Y<sub>2</sub>CoAgC (space group P4/mmm) by r2SCAN (remark: The state that began with all its spins parallel has lost its moments, and lies 36 meV per spin above this order in r2SCAN, which is far less than parallel spins do in the model. So its spins don't follow the model, and none of these values can be relied on) => Neel temperature 304 K, Weiss temperature -419 K, slowest magnon speed 120 km/s
Ca<sub>3</sub>GaAs<sub>3</sub> (space group Pnma) by r2SCAN + spin-orbit coupling (remark: The undoped crystal's own electrons and holes change the coefficient by 10 μV/K or more up to 10¹⁹ per cm³ at 900 K, and the second set's often at heavier doping and lower temperature too. Those values hang on the gap, and on giving electrons and holes the same relaxation time. r2SCAN usually makes a gap too narrow. HSE06 gives these bands a gap of 0.95 eV) => thermopower S (undoped, a direction, 300 K) -366 μV K⁻¹, undoped b-axis Seebeck coefficient at room temperature -371 μV K⁻¹
YCuHfS<sub>4</sub> (space group Imma) by GW (G0W0 from HSE06) => computed smallest direct band-gap energy E<sub>g</sub>,dir 1.42 eV, computed electronic band gap E<sub>g</sub> with SOC included 1.42 eV, computed direct band gap with SOC 1.42 eV
barium aluminum niobate (space group Fm-3m), F<sub>O</sub> by r2SCAN with HSE06 band edges (remark: further charges may be stable) => trap depth E<sub>c</sub> − E<sub>t</sub> (0/+1) 0.76 eV
phosphorus dioxide fluoride (space group P2<sub>1</sub>2<sub>1</sub>2<sub>1</sub>) by r2SCAN+rVV10 => vibrational free energy at 600 K -9 meV atom⁻¹
rhombohedral perovskite lanthanum aluminium oxide, N<sub>O</sub>, in the growth that favours it most by r2SCAN with HSE06 band edges (remark: further charges may be stable) => energy of formation for net charge +2 with the electron chemical potential at the VBM -0.30 eV, energy of formation for net charge +1 with the electron chemical potential at the VBM 0.79 eV
La<sub>2</sub>ScHfPt<sub>2</sub> (space group Ibam) by r2SCAN => electric field gradient V<sub>zz</sub> at Hf 12.5 ×10²¹ V/m², asymmetry parameter of the electric field gradient at Hf 0.32, Hf quadrupolar coupling constant C<sub>Q</sub> (absolute value) 1022 MHz, highest NQR transition frequency for Hf 217 MHz
La<sub>8</sub>IrIn<sub>2</sub> (space group C2/m) by r2SCAN => electric field gradient V<sub>zz</sub> at Ir 30.1 ×10²¹ V/m², asymmetry parameter of the electric field gradient at Ir 0.70, Ir quadrupolar coupling constant C<sub>Q</sub> (absolute value) 595 MHz, highest NQR transition frequency for Ir 321 MHz
MnP<sub>2</sub>O<sub>7</sub> (space group P-1) by r2SCAN+U => rms vibrational amplitude of O in the a direction at 298 K 0.089 Å, O rms displacement from equilibrium along b, ⟨u_b²⟩^(1/2), at 298 K 0.089 Å, O c-axis RMS displacement at 298 K 0.084 Å
Ag<sub>4</sub>Bi<sub>2</sub>O<sub>5</sub> (space group Pnna) by r2SCAN + spin-orbit coupling => intrinsic conductivity per unit relaxation time (σ/τ) at T = 900 K 6.4e-05 ×10¹⁸ per Ω m s
Sc3AuCN (space group P-3m1) by r2SCAN => N(E<sub>F</sub>) with SOC 0.33 per eV per atom
Cd<sub>0.25</sub>Zn<sub>0.75</sub>SnAs<sub>2</sub> (space group I-42d), random substitutional alloy by HSE06 => computed electronic band gap E<sub>g</sub> with SOC included 0.53 eV, computed E<sub>g</sub> bowing factor 0.11 eV
Ba<sub>2</sub>Mg<sub>2</sub>Sb<sub>3</sub> (space group C2/m), positive charge carriers (holes) by r2SCAN + spin-orbit coupling (remark: The undoped crystal's own electrons and holes change the coefficient by 10 μV/K or more up to 10¹⁸ per cm³ at 600 K and up to 10¹⁹ at 900 K, and the second set's often at heavier doping and lower temperature too. Those values hang on the gap, and on giving electrons and holes the same relaxation time. r2SCAN usually makes a gap too narrow. HSE06 gives these bands a gap of 0.68 eV) => thermopower S with 1e+21 carriers/cm³ at room temperature -3 μV K⁻¹
SrRhIr<sub>2</sub>Ga<sub>4</sub> (space group R-3m), 193Ir Mössbauer spectrum by r2SCAN => Mössbauer quadrupole splitting of iridium 0.09 mm/s
In<sub>2</sub>CrVO<sub>6</sub> (space group R3) by r2SCAN+U => O c-axis RMS displacement at 298 K 0.078 Å, root-mean-square displacement of oxygen perpendicular to the c axis at 298 K 0.071 Å
TlFe2SnCl8 (space group P1) by HSE06 => max abs(m) in Fe atomic spheres 3.91 μ_B, max abs(m) in Cl atomic spheres 0.16 μ_B
ZnSiAsP (space group Cc), Mn on Zn's site, in the growth that favours it most by r2SCAN with HSE06 band edges (remark: further charges may be stable) => defect formation energy at mid-gap 0.26 eV
Ag<sub>3</sub>SbSe<sub>4</sub> (space group I-42m) by GW (G0W0 from HSE06) => computed energy gap 0.79 eV
CaMgGe<sub>2</sub>O<sub>6</sub> (space group C2/c), Ca<sub>Mg</sub>, in the growth that favours it most by r2SCAN with HSE06 band edges => energy of formation for net charge 0 with the electron chemical potential at the VBM 0.41 eV
KHo(CO<sub>3</sub>)<sub>2</sub> (space group C2/c), neutral V<sub>Ho</sub>, Ho-rich by r2SCAN => defect formation energy (no ionic relaxation) 15.76 eV
ordered Cd<sub>0.2</sub>Zn<sub>0.8</sub>O (space group I-4m2), Cl<sub>O</sub>, site 4f at 0 0.5 0.06, in the growth that favours it most by r2SCAN with HSE06 band edges (remark: further charges may be stable) => defect formation energy at mid-gap -0.25 eV
C<sub>12</sub>H<sub>11</sub>BrO<sub>4</sub> (space group P-1) by r2SCAN+rVV10 shifted to the HSE06 gap => Abbe number (ν<sub>d</sub>) 5.3
Ba<sub>0.7</sub>Ta<sub>0.3</sub>O<sub>1.45</sub>–Si<sub>3</sub>Ge interface by r2SCAN (remark: a learned potential made the glass; this method failed its lab check) => insulator density 5.620 g/cm3, ion-clamped dielectric constant of the insulator 3.213
Rb<sub>2</sub>Cu<sub>3</sub>Br<sub>8</sub> (space group P-1) by r2SCAN+rVV10 => electron DOS effective mass 6.9 m₀, effective conduction band density of states (300 K) 4.6e+20 cm⁻³, energy difference from the first conduction band to the next with the same spin 0.00 eV, hole effective mass 3.5 m₀, hole DOS effective mass 4.0 m₀, N<sub>v</sub> at room temperature 2e+20 cm⁻³